formula; space group; functional; remark; formation energy [eV/atom]
Pd7GaAs2; I4/mmm, No. 139; WC; doubtful: it includes the strain energy of another functional's geometry; -0.38